| compound | symmetry | system | theory | remark | result |
|---|---|---|---|---|---|
| Cu atom dissolved interstitially in amorphous SiBCN with 8% H content | - | charge state -1, E_F at midgap, averaged over the lowest-energy site of each cell | DD-PBE0 on r2SCAN geometries | not checked against measurements; the glass is a bond-switching model; the guest binds to a flaw of the glass in some cells; the glass settled further in some cells | solution energy (against a free Cu atom) -2.85 eV |
| amorphous silicon oxycarbide with 9% C and no H (modelled as Si42C10O64) | - | one NO molecule, at one cell's lowest site, centred 3.04 Å from the nearest atom of the undisturbed glass, closest contact N to O 2.99 Å | PBE0-D3(BJ) on r2SCAN+rVV10 geometries | not checked against measurements; the glass is a bond-switching model; the search can miss sites where the gas takes an electron or reacts | solution energy (from the free gas, negative if bound) -0.31 eV |
| HfSiO4 glass | - | one H2 molecule, most stable site in a single supercell, center 3.12 Å from the nearest unperturbed host atom, shortest guest–host distance d(H–O) = 2.76 Å | PBE0-D3(BJ) on r2SCAN+rVV10 geometries | not checked against measurements; a learned potential made the glass | solution energy (from the free gas, negative if bound) -0.19 eV |
| Y interstitial in a-InGaZnO4 | - | charge state +3, E_F at midgap, averaged over the lowest-energy site of each cell | DD-PBE0 on r2SCAN geometries | not checked against measurements; a learned potential made the glass | solution energy (against a free Y atom) -13.03 eV |
| CuAl2 | I4/mcm | Cl trapped at a vacancy of Cu, Cl next to 4 Al and 2 Cu, one Al atom moved from its own site to a site of Cu, including the vacancy's formation, Cl taken from Cl2 gas, removed Cu referred to the pure element | r2SCAN | not checked against measurements | solution energy (without zero-point energy) 1.63 eV; solution energy (with zero-point energy) 1.65 eV |
| SiBCN (amorphous, 8 at% H, model formula Si28B24N54C8H10) | - | one CO2 molecule, most stable site in a single supercell, center 2.78 Å from the nearest unperturbed host atom, shortest guest–host distance d(O–H) = 2.41 Å | rev-vdW-DF2 on r2SCAN+rVV10 geometries | not checked against measurements; the glass is a bond-switching model; for the intact gas, which may also react with the glass | solution energy (from the free gas, negative if bound) -0.53 eV |
| an extra Cu atom in amorphous Ge2As3Se5 | - | charge +2, Fermi level at mid-gap, mean over cells' lowest sites | HSE06 on r2SCAN geometries | not checked against measurements; a learned potential made the glass; the guest binds to a flaw of the glass in some cells; charge or spin leaves the guest in some cells | solution energy (against a free Cu atom) -2.15 eV |
| SiOCN (amorphous, 11 at% H, model formula Si40O40N18C10H14) | - | one He atom, most stable site in a single supercell, center 3.01 Å from the nearest unperturbed host atom, shortest guest–host distance d(He–H) = 3.01 Å | r2SCAN+rVV10 | not checked against measurements; the glass is a bond-switching model | solution energy (from the free gas, negative if bound) -0.04 eV; zero-point correction to the solution energy 0.01 eV |
| V2N | P-31m | interstitial Cu | RPBE on r2SCAN geometries | not checked against measurements | solution energy (against bulk Cu) 4.71 eV |
| Ni3Si | Pm-3m | one C atom captured by the Ni monovacancy, C adjacent to 5 Ni, counting the cost of creating the vacancy, diamond as C source, pure Ni as sink for the removed atom | r2SCAN | not checked against measurements | solution energy (without zero-point energy) 2.60 eV |
| Nb4N3 | I4/mmm | copper substituting for nitrogen, lowest-energy inequivalent site | r2SCAN | not checked against measurements | solution energy (against bulk Cu and N2) 5.79 eV |
| single Ga interstitial in bond-switching amorphous SiO2 of ordinary density | - | charge state 0, averaged over the lowest-energy site in each cell | r2SCAN+rVV10 on r2SCAN geometries | not checked against measurements; the glass is a bond-switching model | solution energy (against bulk Ga) 2.40 eV; solution energy (against a free Ga atom) -0.63 eV |
| TaSi2 | P6222 | Mn on Si's site, rich limits set by the pure elements or spontaneous vacancies, ignoring other compounds | RPBE on r2SCAN geometries | not checked against measurements | solution energy (Ta-rich, Mn from bulk Mn) 0.26 eV; solution energy (Si-rich, Mn from bulk Mn) 0.93 eV |
| Na interstitial in a-TeO2 | - | charge state +1, E_F at midgap, averaged over the lowest-energy site of each cell | r2SCAN+rVV10 on r2SCAN geometries | not checked against measurements; a learned potential made the glass | solution energy (against bulk Na) -2.49 eV; solution energy (against a free Na atom) -3.62 eV |
| ScAl3 | Pm-3m | chromium substituting for scandium | PBEsol on r2SCAN geometries | not checked against measurements | solution energy (against bulk Cr and bulk Sc) 2.36 eV |
| AlNi | Pm-3m | one O atom captured by the Ni monovacancy, O coordinated by 4 Al and 1 Ni, vacancy formation energy included, O from H2O releasing H2, removed Ni referenced to elemental Ni | RPBE on rescaled r2SCAN geometries | not checked against measurements | solution energy (without zero-point energy) 1.86 eV; solution energy (with zero-point energy from r2SCAN) 1.64 eV |
| amorphous Si4O5N2 | - | one Ne atom, at one cell's lowest site, centred 2.91 Å from the nearest atom of the undisturbed glass, closest contact Ne to O 2.93 Å | rev-vdW-DF2 on r2SCAN+rVV10 geometries | not checked against measurements; a learned potential made the glass | solution energy (from the free gas, negative if bound) -0.10 eV |
| TiAl3 | I4/mmm | Au on Al's site, the lowest of the inequivalent sites | PBEsol on r2SCAN geometries | not checked against measurements | solution energy (against bulk Au and bulk Al) 0.01 eV |
| HfN | Fm-3m | one F atom captured by the N monovacancy, F coordination: 6 Hf, incl. E_f(V_N) vs. elemental N, F source: F2 gas | RPBE on rescaled r2SCAN geometries | not checked against measurements | solution energy (without zero-point energy) 0.99 eV; solution energy (with zero-point energy from r2SCAN) 0.99 eV |
| Bi interstitial in a-SiO2 | - | charge state +1, E_F at midgap, averaged over the lowest-energy site of each cell | DD-PBE0 on r2SCAN geometries | not checked against measurements; a learned potential made the glass | solution energy (against a free Bi atom) -0.03 eV |
| an extra Sc atom in amorphous SiO2 | - | charge +3, Fermi level at mid-gap, mean over cells' lowest sites | DD-PBE0 on r2SCAN geometries | not checked against measurements; a learned potential made the glass | solution energy (against a free Sc atom) -3.62 eV |
| TiSi2 | Fddd | nickel substituting for titanium | r2SCAN | not checked against measurements | solution energy (against bulk Ni and bulk Ti) 2.29 eV |
| WSi2 | I4/mmm | ruthenium substituting for tungsten, chemical-potential range limited by precipitation of the pure elements or by vacancies forming spontaneously, without other compounds as competing phases | optB86b-vdW on r2SCAN geometries | not checked against measurements; may not be converged with the cell's size | solution energy (W-rich, Ru from bulk Ru) 0.42 eV; solution energy (Si-rich, Ru from bulk Ru) -0.50 eV |
| Zr interstitial in a-TaN | - | largest-void insertion with ionic relaxation, mean of the per-site values | RPBE on r2SCAN geometries | not checked against measurements; a learned potential made the glass | solution energy (against bulk Zr) -0.82 eV |